Computed values

ordered In0.5Ga0.5P (11-20) (P3m1, No. 156), 8.0 Å thick by GGA-PBEsol => E_vac − E_VBM 5.4 eV
SnZrHf2O8 (P-42m, No. 111) by r2SCAN meta-GGA (remark: doubtful: two programs disagree under PBEsol) => enthalpy of formation -3.3 eV atom⁻¹
Ni4IrLa2Sb3 (P-4m2, No. 115), neutral Ni-on-Sb antisite (Ni_Sb) (4-fold site), supercell size: 30 atoms by HSE06 hybrid DFT => mean density of states in a window of roughly ±0.4 eV centred on EF 0.584 states/eV per atom
Sc2STe2 (Cm, No. 8), 2D sheet, 1L nanosheet by DFT-LDA => enthalpy of formation -1.4 eV atom⁻¹
Zr4Ti2NbBi (Amm2) by r²SCAN+SOC => mean density of states in a window of roughly ±0.4 eV centred on EF 1.092 states/eV per atom, formation energy referenced to the Amm2 phases of Ti6NbBi and Zr6NbBi 7.034 meV/atom
W2Ta5 (0001) (R-3m, No. 166), 13.0 Å thick by GGA-PBEsol => surface energy per unit area 3.5 J/m2
Sn3PbBa4O12 (Im-3m, No. 229), neutral Sn vacancy (V_Sn), 40-atom cell, chemical potentials of the pure elements by GGA-PBEsol => defect formation enthalpy ΔHf 10.7 eV
Ga2In4PAs5 (Pm, No. 6), neutral As vacancy (V_As) (site 3 of 5), 24-atom cell, chemical potentials of the pure elements by DFT-LDA (remark: doubtful: it includes the strain energy of another functional's geometry) => defect formation enthalpy ΔHf 2.5 eV